Relaxed structures from a DFT study of interstitial Cu at the As core of the 90° Shockley partial in AlAs (F-43m)

They can include metastable forms and reference structures, such as a clean host or a free molecule. Learned potentials proposed many of the starting structures, and made any amorphous part.

The defect in the dipole's cell (Al288As288Cu, charge -3), relaxed in r2SCAN:
577
Lattice="19.6482 -19.728 0.0167 22.0094 19.728 -0.0284 0 0 16.0645" pbc="T T T"
Al 22.715 -16.024 0.012
As 10.979 -10.287 0.013
As 20.343 -7 0.004
Al 22.665 -6.161 0
Al 8.617 -6.127 0.012
As 8.53 -3.669 0.017
As 22.791 -3.702 0.003
Al 3.837 -2.861 0.009
Al 18.214 -2.885 0.003
Al 25.116 -2.859 -0.002
As 18.568 -0.441 -0.001
As 25.363 -0.402 0.001
Al 1.141 0.411 0.015
Al 7.943 0.409 0.036
Al 20.89 0.41 0.002
Al 36.057 0.365 0.003
As 21.174 2.863 -0.003
As 28.114 2.892 0.001
Al 23.504 3.705 0.005
Al 30.491 3.704 0
Al 16.676 3.75 -0.006
As 16.748 6.19 -0.009
As 23.623 6.167 -0.005
As 30.593 6.172 -0.005
Al 32.958 6.941 -0.003
Al 19.046 6.993 -0.012
Al 25.952 6.993 0.002
As 25.995 9.458 -0.009
Al 14.467 10.203 -0.017
Al 21.372 10.277 -0.015
Al 28.322 10.286 -0.005
As 14.462 12.633 -0.019
As 21.342 12.73 -0.02
As 28.305 12.751 -0.015
Al 23.644 13.566 -0.02
As 23.545 16.021 -0.024
As 3.478 -0.413 0.077
Al 13.963 0.616 0.254
Al 11.644 0.613 1.365
Al 12.197 -6.074 1.948
As 12.263 -3.587 1.857
As 10.954 2.939 1.921
As 16.957 -16.868 2.01
Al 19.267 -16.033 2.018
As 19.163 -13.57 2.014
As 26.063 -13.509 1.987
Al 14.459 -12.795 2.016
Al 21.474 -12.74 2.012
As 14.47 -10.303 2.009
As 21.453 -10.279 2.009
As 28.344 -10.247 1.988
Al 16.806 -9.467 2.014
Al 30.659 -9.472 1.995
Al 9.825 -9.41 2.024
Al 23.761 -9.437 2.008
As 16.858 -6.994 2.019
As 23.803 -6.982 2.006
As 30.666 -7.035 2.001
As 9.846 -6.913 2.017
Al 32.978 -6.266 2.002
Al 19.198 -6.172 2.015
Al 26.117 -6.154 2
As 32.997 -3.836 2.009
As 5.052 -3.664 2.026
As 19.333 -3.71 2.023
As 26.225 -3.699 1.999
Al 35.299 -3.031 2.019
Al 21.677 -2.868 2.019
Al 28.552 -2.903 2
Al 14.704 -2.83 1.985
As 35.333 -0.624 2.043
Cu 33.056 -0.535 1.969
As 21.975 -0.415 2.033
As 28.731 -0.437 1.965
Al 17.53 0.395 2.033
Al 24.32 0.429 2.045
Al 39.397 0.407 1.987
As 4.221 2.877 2.001
As 17.751 2.856 2.001
As 24.647 2.882 2.018
As 31.704 2.852 1.979
Al 34.19 3.517 1.989
Al 20.054 3.693 2.009
Al 27.011 3.694 2.046
Al 6.481 3.769 1.962
Al 13.221 3.799 1.965
As 34.134 6.042 1.991
As 13.286 6.235 1.993
As 20.17 6.152 1.997
As 27.113 6.167 2.015
Al 8.711 7.039 1.951
Al 15.598 6.984 1.997
Al 22.479 6.994 2.002
Al 29.459 6.976 2.031
As 15.617 9.423 1.997
As 22.524 9.455 1.995
As 29.504 9.462 2.006
Al 17.92 10.231 1.997
Al 24.838 10.294 1.998
As 17.9 12.672 2
As 24.822 12.757 1.993
Al 20.179 13.542 1.99
Al 27.14 13.6 1.995
As 20.082 15.995 1.987
Al 22.36 16.844 1.984
As 22.067 19.3 1.993
Al 7.373 -2.787 2.059
As 15.256 -0.432 2.061
Al 4.668 0.432 2.059
Al 30.965 0.498 2.077
As 7.048 -0.336 2.18
As 11.786 -0.392 3.674
Al 11.206 -2.766 3.926
Al 9.853 3.8 3.949
As 20.433 -16.853 4.033
Al 22.733 -16.021 4.031
As 15.679 -13.575 4.023
As 22.628 -13.561 4.021
Al 18 -12.749 4.023
Al 24.926 -12.724 4.012
As 10.988 -10.291 4.022
As 17.983 -10.284 4.019
As 24.897 -10.27 4.012
Al 20.305 -9.456 4.018
Al 27.201 -9.451 4.001
Al 13.313 -9.422 4.008
As 20.356 -6.996 4.017
As 27.216 -7.01 4.008
As 13.34 -6.927 3.99
Al 22.676 -6.153 4.015
Al 29.524 -6.224 4.007
Al 15.699 -6.138 4.025
Al 8.691 -6.009 4.027
As 29.547 -3.799 4.023
As 15.8 -3.67 4.037
As 22.814 -3.698 4.016
As 8.725 -3.492 4.037
Al 31.825 -2.988 3.99
Al 3.816 -2.866 4.025
Al 18.184 -2.868 4.027
Al 25.143 -2.853 4.024
As 31.81 -0.574 4.03
As 3.481 -0.413 4.025
As 25.472 -0.408 4.029
Al 1.16 0.423 4.021
Al 14.08 0.386 4.036
Al 36.103 0.405 4.03
As 28.2 2.833 4.035
As 35.473 2.823 4.001
As 14.307 2.861 3.959
As 21.179 2.866 4.017
As 7.553 3.025 3.999
Al 16.608 3.676 3.999
Al 23.507 3.712 4.021
Al 37.791 3.686 3.996
As 16.716 6.133 4
As 30.635 6.098 4.033
As 9.851 6.247 3.953
As 23.631 6.178 4.009
Al 32.979 6.936 3.999
Al 12.15 7.036 3.994
Al 19.021 6.957 4.005
Al 25.959 7.014 4.012
As 19.063 9.408 4.002
As 12.152 9.472 3.996
As 26.017 9.486 4.003
Al 14.468 10.233 4
Al 21.36 10.264 4.002
Al 28.347 10.333 4.003
As 14.464 12.667 4
As 21.336 12.721 3.999
As 28.366 12.818 3.998
Al 16.76 13.477 4.016
Al 23.636 13.561 3.999
As 23.53 16.016 3.997
Al 18.952 16.841 4.008
As 36.366 -3.819 4.055
As 18.538 -0.424 4.09
As 38.419 -0.421 4.055
Al 20.869 0.413 4.053
Al 27.865 0.355 4.14
Al 30.609 3.593 4.06
Al 8.053 0.628 4.273
Al 10.37 0.614 5.382
As 10.969 2.951 5.934
Al 19.274 -16.029 6.05
As 19.166 -13.565 6.037
As 26.058 -13.511 6.037
Al 14.499 -12.749 6.031
Al 21.477 -12.74 6.033
As 14.488 -10.271 6.016
As 21.452 -10.278 6.028
As 28.343 -10.253 6.009
Al 16.822 -9.456 6.026
Al 30.654 -9.463 6.021
Al 9.826 -9.412 6.025
Al 23.76 -9.437 6.019
As 16.872 -6.992 6.02
As 23.801 -6.984 6.024
As 30.657 -7.027 6.021
As 9.845 -6.916 6.03
Al 32.964 -6.25 6.017
Al 19.209 -6.171 6.024
Al 26.115 -6.156 6.02
Al 12.194 -6.075 6.019
As 32.941 -3.816 6.005
As 5.028 -3.692 6.025
As 19.344 -3.714 6.021
As 26.227 -3.711 6.03
As 12.253 -3.585 6.02
Al 21.687 -2.873 6.023
Al 35.187 -2.926 6.002
Al 7.337 -2.803 6.03
Al 28.526 -2.817 6.029
As 35.008 -0.461 5.962
As 22.013 -0.425 6.03
Al 24.339 0.422 6.021
As 31.932 2.777 6.046
As 4.206 2.882 6.035
As 17.723 2.851 6.014
As 24.657 2.881 6.017
Al 13.256 3.737 5.975
Al 20.038 3.682 6.017
Al 27.021 3.698 6.014
Al 34.266 3.655 6.02
Al 6.477 3.767 6.033
As 20.162 6.143 6.014
As 34.184 6.136 6.009
As 13.281 6.19 5.99
As 27.114 6.172 6.01
Al 8.711 7.03 5.974
Al 15.589 6.971 6.004
Al 22.472 6.987 6.012
Al 29.46 6.985 6.01
As 15.614 9.413 6.001
As 22.519 9.448 6.009
As 29.504 9.469 6.006
Al 17.92 10.221 6.01
Al 24.833 10.285 6.008
As 17.91 12.661 6.011
As 24.813 12.744 6.005
Al 20.186 13.542 6.011
Al 27.128 13.582 6
As 20.099 15.997 6.014
Al 22.375 16.85 6.018
As 22.131 19.312 6.04
As 16.962 -16.857 6.055
Al 14.663 -2.806 6.064
As 29.084 -0.464 6.072
As 6.766 -0.403 6.105
Al 4.492 0.421 6.077
Al 17.352 0.405 6.082
Al 32.674 0.37 6.089
Al 39.456 0.427 6.069
As 14.968 -0.357 6.189
As 10.233 -0.405 7.674
Al 10.847 -2.788 7.934
Al 27.786 0.369 7.925
Al 36.032 0.411 7.948
As 15.67 -13.574 8.049
As 22.623 -13.559 8.046
Al 17.992 -12.75 8.048
Al 24.912 -12.69 8.032
As 10.981 -10.278 8.039
As 17.976 -10.283 8.041
As 24.896 -10.242 8.03
Al 13.319 -9.451 8.029
Al 20.299 -9.457 8.038
Al 27.208 -9.434 8.018
As 13.369 -6.971 8.007
As 20.347 -6.996 8.039
As 27.236 -6.987 8.027
Al 15.72 -6.165 8.032
Al 22.669 -6.159 8.034
Al 29.548 -6.189 8.032
Al 8.619 -6.127 8.041
As 36.331 -3.811 7.986
As 8.532 -3.669 8.048
As 15.853 -3.706 8.028
As 22.796 -3.702 8.039
As 29.601 -3.746 8.028
Al 18.215 -2.884 8.035
Al 25.123 -2.855 8.025
As 18.568 -0.441 8.028
As 25.42 -0.408 8.034
Al 20.89 0.409 8.025
As 28.173 2.842 8.003
As 35.457 2.838 8.047
As 7.622 2.887 8.011
As 21.174 2.862 8.024
As 14.388 3.013 8.009
Al 30.577 3.609 7.991
Al 16.673 3.749 8.022
Al 23.504 3.703 8.018
Al 37.784 3.684 8.047
Al 9.874 3.782 7.95
As 30.623 6.109 7.999
As 9.847 6.227 7.978
As 16.747 6.189 8.014
As 23.622 6.167 8.019
Al 12.153 7.006 8
Al 19.045 6.989 8.022
Al 25.951 6.994 8.015
Al 32.964 6.952 8.007
As 12.15 9.447 8.006
As 19.076 9.435 8.02
As 25.996 9.459 8.015
Al 14.465 10.216 8.005
Al 21.373 10.276 8.017
Al 28.322 10.289 8.013
As 14.453 12.651 8.003
As 21.347 12.729 8.019
As 28.306 12.754 8.011
Al 16.745 13.477 7.999
Al 23.648 13.567 8.018
As 23.553 16.021 8.024
Al 18.927 16.825 8.015
As 20.421 -16.858 8.071
Al 22.717 -16.022 8.06
Al 31.922 -3.033 8.076
Al 3.843 -2.859 8.051
As 3.49 -0.411 8.134
As 38.335 -0.441 8.056
Al 1.156 0.417 8.113
Al 7.946 0.411 8.069
Al 13.962 0.615 8.285
As 32.469 -0.634 8.387
Al 11.644 0.611 9.396
As 34.689 -0.641 9.686
As 12.263 -3.586 9.89
As 26.061 -13.512 10.023
As 14.466 -10.309 10.047
As 21.447 -10.285 10.045
As 28.335 -10.256 10.023
Al 30.648 -9.489 10.033
Al 23.756 -9.438 10.043
As 30.643 -7.057 10.038
As 23.804 -6.983 10.041
As 9.846 -6.914 10.048
Al 19.195 -6.176 10.049
Al 12.196 -6.073 9.982
Al 26.118 -6.15 10.034
As 26.229 -3.695 10.036
Al 35.181 -3.052 9.988
Al 21.674 -2.87 10.047
Al 28.55 -2.874 10.038
Al 14.703 -2.83 10.018
As 28.789 -0.417 10.011
Al 24.313 0.43 10.035
As 31.673 2.823 10.042
As 4.228 2.874 10.041
As 10.954 2.937 9.951
As 17.75 2.856 10.03
As 24.646 2.883 10.027
Al 34.105 3.57 10.026
Al 20.054 3.691 10.035
Al 27.01 3.696 10.003
Al 6.485 3.768 9.998
Al 13.221 3.797 9.996
As 20.171 6.149 10.029
As 34.114 6.074 10.016
As 13.287 6.232 10.023
As 27.112 6.168 10.02
Al 8.708 7.033 9.987
Al 15.601 6.977 10.021
Al 22.48 6.992 10.028
Al 29.458 6.977 10.008
As 15.619 9.414 10.012
As 22.526 9.452 10.025
As 29.503 9.463 10.016
Al 17.915 10.241 10.023
Al 24.841 10.29 10.024
As 17.89 12.687 10.017
As 24.827 12.752 10.025
Al 20.175 13.543 10.021
Al 27.143 13.597 10.026
As 20.072 15.99 10.025
Al 22.348 16.846 10.024
As 16.935 -16.911 10.081
Al 19.242 -16.048 10.079
As 19.147 -13.584 10.058
Al 14.448 -12.802 10.056
Al 21.461 -12.747 10.053
Al 16.801 -9.473 10.051
Al 9.824 -9.41 10.051
As 16.856 -6.999 10.054
Al 32.962 -6.345 10.053
As 32.947 -3.937 10.074
As 5.059 -3.668 10.06
As 19.331 -3.712 10.057
Al 7.379 -2.79 10.092
As 15.256 -0.432 10.092
As 21.97 -0.417 10.055
Al 4.686 0.431 10.105
Al 17.529 0.396 10.062
Al 31.097 0.404 10.095
As 22.005 19.293 10.051
As 7.062 -0.338 10.216
Al 39.284 0.341 10.163
As 11.788 -0.392 11.707
Al 24.925 -12.719 12.046
As 24.901 -10.262 12.046
Al 13.306 -9.428 12.044
Al 27.207 -9.435 12.035
As 27.235 -6.984 12.042
As 13.337 -6.931 12.024
Al 22.665 -6.163 12.047
Al 29.548 -6.192 12.045
As 36.336 -3.78 12.027
As 22.805 -3.705 12.049
Al 25.132 -2.857 12.045
Al 11.207 -2.767 11.96
As 37.987 -0.467 12.048
As 25.418 -0.403 12.048
Al 34.479 0.291 12.029
Al 1.153 0.404 12.046
Al 27.754 0.436 12.042
As 35.225 2.691 12.039
As 14.31 2.86 11.991
As 21.18 2.866 12.044
As 28.129 2.886 12.042
As 7.557 3.02 12.032
Al 37.661 3.521 12.039
Al 16.611 3.675 12.03
Al 23.507 3.714 12.035
Al 30.509 3.684 12.047
Al 9.856 3.793 11.982
As 16.717 6.132 12.03
As 9.85 6.238 11.986
As 23.632 6.178 12.035
As 30.598 6.157 12.037
Al 32.957 6.94 12.034
Al 12.149 7.022 12.027
Al 19.022 6.958 12.034
Al 25.961 7.011 12.028
As 19.061 9.411 12.026
As 12.151 9.455 12.028
As 26.018 9.482 12.03
Al 14.478 10.183 12.028
Al 21.361 10.26 12.031
Al 28.349 10.328 12.024
As 14.477 12.601 12.024
As 21.335 12.715 12.026
As 28.368 12.813 12.027
Al 16.738 13.5 12.021
Al 23.635 13.553 12.029
As 23.531 16.007 12.025
Al 18.934 16.898 12.023
As 20.44 -16.866 12.067
Al 22.733 -16.021 12.065
As 15.597 -13.694 12.058
As 22.627 -13.561 12.055
Al 17.934 -12.813 12.059
As 10.98 -10.289 12.057
As 17.952 -10.333 12.053
Al 20.279 -9.483 12.052
As 20.344 -7.016 12.05
Al 15.695 -6.143 12.059
Al 8.692 -6.013 12.06
As 15.797 -3.673 12.069
As 29.611 -3.738 12.051
As 8.728 -3.496 12.071
Al 31.918 -2.957 12.053
Al 3.816 -2.873 12.056
Al 18.18 -2.87 12.058
As 32.109 -0.488 12.073
As 3.48 -0.421 12.053
As 18.534 -0.424 12.12
Al 14.083 0.386 12.068
Al 20.864 0.413 12.075
Al 8.062 0.625 12.308
Al 10.376 0.612 13.418
Al 39.326 0.338 13.914
As 14.463 -10.316 14.045
As 28.335 -10.263 14.04
Al 30.645 -9.486 14.05
Al 23.755 -9.438 14.05
Al 32.968 -6.354 14.035
As 32.966 -3.951 14.01
Al 24.303 0.437 14.046
As 10.973 2.948 13.969
As 17.726 2.853 14.048
Al 13.26 3.734 14.009
Al 20.043 3.682 14.049
Al 26.979 3.725 14.048
As 20.164 6.144 14.044
As 13.283 6.185 14.024
As 27.102 6.189 14.046
Al 8.708 7.022 14.004
Al 15.593 6.96 14.04
Al 22.477 6.984 14.045
Al 29.443 7.01 14.044
As 15.618 9.399 14.042
As 22.52 9.445 14.041
As 29.496 9.485 14.04
Al 17.917 10.227 14.031
Al 24.836 10.277 14.041
As 17.899 12.669 14.018
As 24.813 12.737 14.036
Al 20.179 13.541 14.032
Al 27.129 13.573 14.032
As 20.083 15.989 14.018
Al 22.358 16.847 14.03
As 22.06 19.301 14.021
As 16.929 -16.918 14.056
Al 19.238 -16.055 14.059
As 19.144 -13.588 14.062
As 26.056 -13.514 14.067
Al 14.442 -12.811 14.057
Al 21.459 -12.751 14.06
As 21.445 -10.287 14.059
Al 16.799 -9.484 14.056
Al 9.825 -9.413 14.064
As 30.645 -7.055 14.05
As 16.861 -7.013 14.051
As 23.802 -6.981 14.055
As 9.845 -6.917 14.066
Al 19.198 -6.183 14.055
Al 12.193 -6.075 14.051
Al 26.118 -6.149 14.051
As 5.029 -3.701 14.055
As 19.336 -3.723 14.052
As 26.231 -3.692 14.058
As 12.253 -3.585 14.053
Al 35.202 -3.063 14.074
Al 21.676 -2.878 14.054
Al 28.55 -2.871 14.062
Al 7.337 -2.808 14.061
Al 14.663 -2.806 14.097
As 6.77 -0.408 14.134
As 21.991 -0.427 14.06
As 28.807 -0.412 14.081
Al 4.498 0.416 14.098
Al 17.354 0.407 14.115
Al 31.136 0.404 14.073
As 31.652 2.836 14.074
As 4.213 2.878 14.061
As 24.632 2.89 14.051
Al 34.092 3.558 14.058
Al 6.48 3.764 14.064
As 34.109 6.065 14.051
As 14.97 -0.356 14.222
As 34.746 -0.664 14.32
As 10.232 -0.406 15.711
As 32.529 -0.622 15.782
Al 27.21 -9.43 16.048
As 13.368 -6.977 16.036
Al 31.975 -3.018 16.007
Al 10.846 -2.788 15.967
As 38.376 -0.449 16.007
Al 27.674 0.452 16.047
As 35.428 2.784 16.03
As 7.622 2.886 16.043
As 14.391 3.014 16.044
Al 37.755 3.66 16.033
Al 9.874 3.78 15.983
As 9.846 6.225 16.009
Al 12.152 7.001 16.032
As 12.15 9.441 16.036
As 19.073 9.44 16.047
Al 16.761 13.438 16.039
Al 18.939 16.817 16.029
As 20.42 -16.862 16.072
As 15.654 -13.595 16.067
As 22.623 -13.56 16.068
Al 17.98 -12.761 16.071
Al 24.912 -12.689 16.06
As 17.969 -10.293 16.069
As 24.898 -10.24 16.059
Al 13.315 -9.458 16.057
Al 20.293 -9.463 16.067
As 27.243 -6.98 16.056
Al 15.717 -6.168 16.061
Al 29.559 -6.189 16.059
As 36.365 -3.867 16.055
As 15.852 -3.708 16.059
As 29.643 -3.737 16.056
